First-principles data

r2SCAN run on near-interface interstitial H atom in the HfO2-on-GaN(0001) stack, 4.6 Å into amorphous HfO2 from interface 2, N face (000-1) of GaN against HfO2, bonded to 1 O at charge +1 and to 3 Hf at charge -1 (remark: one site in one model; one charge is only metastable; the H stays a proton, with its electrons on the stack's own atoms; the same calculation in HSE06 missed its lab check) finished: E(+1/0) − E_V, with E_V of GaN = 3.39 eV
HSE06 run on F substituting for N near the interface of Al2O3 on GaN(0001), interface 1 (Al2O3 on Ga-polar GaN(0001)), 0.4 Å into the GaN (remark: one site in one model; includes a wider rearrangement of the stack; this method missed its lab check) finished: E(+2/0) − E_V, with E_V of GaN = 2.20 eV
HSE06 run on an N vacancy near the interface of Al2SiO5 on GaN(0001), 6.2 Å into the GaN from interface 2, the N face, (000-1), of GaN against Al2SiO5, at a site bonded to 4 Ga (remark: one site in one model; this method missed its lab check) finished: E(+3/+1) − E_V, with E_V of GaN = 0.42 eV, CTL (+3/+1) depth below the GaN CBM = 2.79 eV, ε(+3/+1) − E_VBM, a-Al2SiO5 = 1.37 eV, energy from the +3/+1 transition level up to the amorphous Al2SiO5 CBM = 4.35 eV, E(+1/0) − E_V, with E_V of GaN = 2.98 eV, CTL (+1/0) depth below the GaN CBM = 0.23 eV
HISS run on Ga vacancy near the SiO2/GaN(1-100) interface, at a depth of 0.6 Å in the GaN from interface 2, with 3 N + 1 O as nearest neighbors (remark: one site in one model; a metastable level in HSE06; a nearby site is lower; a lower state of another sort isn't counted; includes a wider rearrangement of the stack; not converged with the cell's size; the same calculation in HSE06 missed its lab check) finished: E(-1/-2) − E_V, with E_V of GaN = 3.46 eV
TASK run on a Ga vacancy near the interface of pseudomorphic Al0.25Ga0.75N on GaN(0001), 3.5 Å into the Al0.25Ga0.75N from interface 2, the N face, (000-1), of GaN against Al0.25Ga0.75N, at a site bonded to 4 N (remark: one site in one model; the same calculation in HSE06 missed its lab check) finished: E(0/-1) − E_V, with E_V of GaN = 0.81 eV, E(-1/-2) − E_V, with E_V of GaN = 1.19 eV, E(-2/-3) − E_V, with E_V of GaN = 1.61 eV
r2SCAN run on Ga dangling bond with N_3 back-bonding and an added F, near the Si3N4/GaN interface on the polar faces, interface 1 (Si3N4 on Ga-polar GaN(0001)), 0.6 Å into the GaN (remark: one site in one model; a metastable level in HSE06; the glass itself may hold the carrier; a lower structure may be missing; the passivant also bonds to other atoms; the carrier is trapped on other atoms nearby; the same calculation in HSE06 missed its lab check) finished: E(+1/0) − E_V, with E_V of GaN = 0.33 eV